Simulation summary

| compound | space group | system | theory | remark | result |
|---|---|---|---|---|---|
| low quartz (SiO2) | - | complex of the H interstitial and an O vacancy, minimum-energy configuration at every charge state | DFT-r2SCAN | not checked against measurements | transition level (+/-) above Ev 4.36 eV; pressure coefficient of ε(+1/-1) − EV 10 meV/GPa; pressure coefficient of the (+1/-1) transition level relative to the conduction band, as depth below the CBM 83 meV/GPa |
| restructured bare (001) surface of monoclinic HfO2 following uptake of 5.7 HBr per nm² | - | surface unit cell of 1.05 nm² | r2SCAN+rVV10 | a rebuilt layer, which a real surface needn't reach; from a provisional projection | baseline mean ICOHP per surviving O–Hf back bond, prior to modification, surface O that goes on to bond 1 added H -6.63 eV; mean ICOHP per intact O–Hf back bond in the modified surface, surface O carrying 1 added H -4.66 eV |
| isolated system of one neutral manganese atom and one neutral lutetium atom | - | lowest electronic state found, unrestricted calculation | scalar-relativistic LDA | unlike r2SCAN's | 2M_S at R = 0.3 Å 0.00; 2M_S at R = 0.35 Å 0.00; 2M_S at R = 2 Å 2 |
| gas-phase reaction Al(CH3CH(CH3)O)(N(CH3)2)2 → Al(CH3CH(CH2)O)(N(CH3)2) + HN(CH3)2 | - | - | CCSD(T)//PBE0-D3(BJ) | the same calculation in ωB97M-V missed its lab check on main-group barriers; the saddle lies below the separated products | activation enthalpy at 298 K (one step) 165.6 kJ mol⁻¹ |
| ring opening of adsorbed cyclo[CCCHCH(O)CHCH] to CCHCH(O)CHCHC* on Ru(10-15) | - | - | harmonic transition-state theory on rev-vdW-DF2 | this method missed its lab check on barriers | log10(kf/s⁻¹) at 200 °C 4.7; log10(kf/s⁻¹) at 300 °C 6.2; log10(kf/s⁻¹) at 400 °C 7.2; log10(k_rev/s⁻¹) at 300 °C 4.9 |
| gaseous AlCl(OSiH3) | - | name: chloro(siloxo)aluminium | ωB97M-V//ωB97X-D3(BJ) | not checked against measurements | vertical ionization potential 8.46 eV; adiabatic ionization energy (AIE) 7.35 eV; E(neutral) − E(anion) with both at the neutral equilibrium geometry 1.68 eV; EA (adiabatic) 2.25 eV; negative-ion vertical detachment energy 2.83 eV |
| clean copper (111) surface | - | reaction C5H7O2* + H2 → Hacac + H* at a full inhibitor layer of acetylacetone (enol) (bound by Hacac → C5H7O2* + ½ H2; 2.7 per nm²), 1.48 nm² supercell, gas pressure 10 Pa | transition-state theory on optB88-vdW//r2SCAN+rVV10 | r2SCAN+rVV10 missed its lab check on layers' densities and losses | log10 of net reaction events per site per second at 150 °C, disregarding competing reactions -4.4; log10 of net reaction events per site per second at 250 °C, disregarding competing reactions -3.1; log10 of net reaction events per site per second at 350 °C, disregarding competing reactions -2.2; log10 of net reaction events per site per second at 450 °C, disregarding competing reactions -1.5 |
| Si(001)-(2×1):H surface with SB steps of the rebonded type, bare only at the reaction site | - | reaction GaCl3(g) → GaCl2* + Cl* (dissociative adsorption) at two neighbouring rebonded atoms at a step's foot (bare Si and bare Si), surface cell area 4.73 nm² | r2SCAN+rVV10 | - | r(Ga-Si), bond formed, in the product geometry 2.38 angstrom; r(Cl-Si), bond formed, in the product geometry 2.12 angstrom |
| amorphous Al2O3 with 7.2 OH/nm² | - | reaction O-H* + Si3H8 → O-SiH2(SiH3)* + SiH4, 1.11 nm² supercell, gas pressure 10 Pa | transition-state theory on HSE06-D3(BJ)//r2SCAN+rVV10 | r2SCAN+rVV10 missed its lab check on sticking probabilities; a higher saddle may lie on the way; includes a surface proton's move; one patch of a glass that a learned potential made; other bonds change too; the slab has a lower form; with estimated vibrations | log10 of the rate constant from the adsorbed state in s⁻¹ at 250 °C 2.3 |
| acetylacetonate-loss step Al(C5H7O2)I2* → AlI2* + C5H7O2* on NiAl(110) (mixed Al/Ni termination) | - | acac: acetylacetonate | harmonic transition-state theory on RPBE//rev-vdW-DF2 | the path may rise further; only an estimate, as no saddle converged; further bonds break past the saddle | log10 of the reverse reaction rate per site in s⁻¹ at unit coverages and 300 °C -0.5; log10 of the reactive sticking coefficient at 300 °C -23.6 |
| amorphous InGaZnO4 (a-InGaZnO4) | - | O atom (bonded to 2 Ga and 1 Zn; 3.66 Å from the defect) at interstitial H (charge -1; as a hydroxyl; nearest metals Zn at 2.3 Å, In at 2.4 Å, Zn at 2.4 Å, Zn at 2.5 Å and Zn at 2.8 Å) | DFT-r2SCAN | such values missed their lab check; a learned potential made the glass; it may ionize in a larger cell; metals trap two of the electrons, and in HSE06 such forms are almost never as stable as charge +1; includes a lasting rearrangement of the glass | ¹⁷O quadrupole coupling C_Q (eQV_zz/h) 4.73 MHz; quadrupolar asymmetry parameter ηQ 0.12 |
| Si at the Σ13 (510)[001] symmetric tilt grain boundary in bcc Mo | - | 1.32 solute atoms per nm² | DFT-r2SCAN | this method missed its lab check | minimum segregation energy over all sites, relative to the most stable bulk Mo site (negative if bound) -1.05 eV |
| clean C54-TiSi2(001) slab | - | Cl atom (bonded to Ti of the surface; one of 2 alike) of reacted SiH2Cl2 (split into SiH2 (on Si and Ti) and 2 × Cl (on Ti)), adsorbate coverage of 0.64 per nm² | RPBE ΔSCF on r2SCAN+rVV10 geometries | its lab check passed, but had no case like this; the thin slab distorts; the surface is metastable, as it has a lower form; other products may be lower | Cl 2p3/2 core-level binding energy relative to EF (calibrated against one experimental peak) 198.02 eV |
| gas-phase dissociative electron attachment e⁻ + nBuSH → nPr⁻ + CH2SH | - | parent molecule: 1-butanethiol | CCSD(T)//ωB97X-D3(BJ) | not checked against measurements | thermochemical onset at 0 K 3.54 eV |
| La1 Zn5 | P6/mmm | structure optimized with r2SCAN | PBEsol + Boltzmann transport with a constant relaxation time | the same calculation in r2SCAN missed its lab check on Hall coefficients for a constant mean free path | weak-field ordinary Hall coefficient at 295 K with the magnetic field along the a axis 3.20 ×10⁻¹⁰ m³/C; RH (ordinary, B → 0, B ∥ c, T = 295 K, negative if electron-like) 7.57 ×10⁻¹⁰ m³/C; ordinary ⟨RH⟩ (295 K, B → 0, orientation average) 4.66 ×10⁻¹⁰ m³/C |
| w-AlN | - | interstitial Zn diffusion, path: the lowest for long-range travel within one plane, charge 0 | DFT-r2SCAN | a rival form or path lies close; not checked against measurements | activation volume for migration (positive when the barrier increases with pressure) 1.5 Å3; strain derivative of the migration barrier for biaxial strain in the (001) plane (tensile positive) 22 meV/%; minimum strain derivative of the migration barrier over orientations, uniaxial stress along [100] (tensile strain positive) -2 meV/%; max. dE_m/dε over orientations (uniaxial stress ∥ [100], tensile ε > 0) 27 meV/% |
| clean TiN(100) | - | reaction Mo(PhEt)2 → C16H19Mo* + H* (by C-H scission, on the surface's metal atoms; Mo(PhEt)2 = bis(ethylbenzene)molybdenum) at a full inhibitor layer of bis(dimethylamino)dimethylsilane (bound by SiMe2(NMe2)2 → SiC4H12N* + C2H6N*; 1.1 per nm²), less one molecule per cell,, 1.78 nm² supercell, gas pressure 10 Pa | transition-state theory on optB88-vdW//r2SCAN+rVV10 | not checked against measurements; from a constrained structure, not a true saddle; with estimated vibrations | log10 of the rate constant from the adsorbed state in s⁻¹ at 250 °C 3.6 |
| perovskite GdScO3 | - | (001) film at -1% biaxial strain, space group P21/m | HSE06 on r2SCAN+rVV10 geometries | not checked against measurements; 4f levels left out | calculated bandgap 6.29 eV |
| gas-phase silylation reaction SiCl4 + SiH4 → SiH3SiCl3 + HCl | - | - | ωB97M-V//ωB97X-D3(BJ) | not checked against measurements | ΔH_rxn at 298 K 90.9 kJ mol⁻¹; Gibbs free energy change for the reaction at 100 °C and 1 bar 82.5 kJ mol⁻¹; Gibbs free energy change for the reaction at 200 °C and 1 bar 80.4 kJ mol⁻¹; Gibbs free energy change for the reaction at 300 °C and 1 bar 78.2 kJ mol⁻¹; Gibbs free energy change for the reaction at 400 °C and 1 bar 75.9 kJ mol⁻¹ |
| diffusion of the Al self-interstitial along the coincidence interface of NiAl(110) with Ru(0001) | - | matched at 8:15 surface cells, rotated by 30°, Ru strained by -0.2% and -2.2% | RPBE | the same calculation in r2SCAN missed its lab check; an idealized interface; the defect's lowest form includes an antisite, and might come apart; may depend on the cell's width | ΔEm ([001]) 0.59 eV; ΔEm ([1-10]) 0.53 eV; minimum migration barrier over directions, relative to the bulk value 0.24 eV; migration barrier in the easiest direction minus the bulk's, plus the segregation energy -2.62 eV |
| Ag in place of one Ta atom 1.3 Å below the Al-terminated Al3Ta(110) surface | - | Ag relaxes off the site | r2SCAN+rVV10 on rescaled rev-vdW-DF2 geometries | the same calculation in rev-vdW-DF2 missed its lab check on pure metals | reaction energy ΔE for host + Ag(s) → Ag-substituted host + Ta(s) 1.60 eV; segregation energy E_seg with respect to the same type of site at a depth of 4.0 Å (negative if this site is favoured) -0.42 eV |
| clean tungsten (110) surface | - | reaction HfCp(NMe2)3 → C11H22HfN3* + H* (by C-H scission; HfCp(NMe2)3 = (cyclopentadienyl)tris(dimethylamido)hafnium) at a full inhibitor layer of butanoic acid (bound by nPrCOOH → C4H7O* + O* + ½ H2; 4.0 per nm²), less one molecule per cell,, 1.48 nm² supercell, gas pressure 10 Pa | transition-state theory on optB88-vdW//r2SCAN+rVV10 | not checked against measurements; assumes that the H is carried off; with estimated vibrations | log10 of net reaction events per site per second at 150 °C, disregarding competing reactions 3.3; log10 of net reaction events per site per second at 250 °C, disregarding competing reactions 1.6; log10 of net reaction events per site per second at 350 °C, disregarding competing reactions 0.2 |
| rock-salt LuTe | Fm-3m | r2SCAN structure | LAK | without dispersion, so weakly bound layers or chains may lie too far apart; the lattice has imaginary phonons at 295 K in one or more functionals | G/A (ballistic) across (001) 0.596 ×10¹⁵ S/m²; G/A (ballistic) across (110) 0.663 ×10¹⁵ S/m²; G/A (ballistic) across (111) 0.697 ×10¹⁵ S/m² |
| gas-phase dissociative ionization e⁻ + AuMe(C2H4) → AuMe⁺ + C2H4 + 2 e⁻ | - | - | CCSD(T)//ωB97X-D3(BJ) | not checked against measurements | thermochemical onset at 0 K 10.62 eV |